DFT results

Compound & Space group & System & Method & Remark & Result \\
\hline
Mo3TaW2 & Pm & uniaxial strain ∥ [100]: -1.5% & PET-MAD-S 1.6 (machine-learned potential) & - & energy relative to the unstrained structure 3.036 meV per atom; uniaxial stress (tension positive) -4.100 GPa \\
O2Si & P6222 & under biaxial strain of +1.5% in the (10-10) plane & MACE-MPA-0 (machine-learned potential) & - & energy relative to the unstrained structure 4.210 meV per atom; mean in-plane normal stress in the tension-positive convention 3.207 GPa \\
GeO4Si & Pmn21 & sheared by +3% between the [001] and [100] axes & CHGNet 0.3.0 (machine-learned potential) & - & energy relative to the unstrained structure 3.386 meV per atom; tangential stress 4.124 GPa \\
GeMg2N4Sn & Pc & under biaxial strain of +0.75% in the (100) plane & PET-MAD-S 1.6+D3(BJ) (machine-learned potential) & - & energy relative to the unstrained structure 1.219 meV per atom; mean in-plane normal stress in the tension-positive convention 2.099 GPa \\
In5Zn & R32 & under biaxial strain of +0.5% in the (0001) plane & r2SCAN & doubtful & energy relative to the unstrained structure 0.122 meV per atom \\
NaMnH3 & Pm-3m & -0.75% biaxial strain in the (111) plane & SevenNet-0 (machine-learned potential) & not the ground state & energy relative to the unstrained structure 0.299 meV per atom; mean in-plane normal stress in the tension-positive convention -0.707 GPa \\
h-BN & P63/mmc & +3% uniaxial strain along [1-100] & rev-vdW-DF2 & - & energy relative to the unstrained structure 20.08 meV per atom; uniaxial stress (tension positive) 23.65 GPa \\
Zr6CN3 & R3 & +1.5% uniaxial strain along [0001] & PET-MAD-S 1.6 (machine-learned potential) & - & energy relative to the unstrained structure 2.731 meV per atom; uniaxial stress (tension positive) 4.033 GPa \\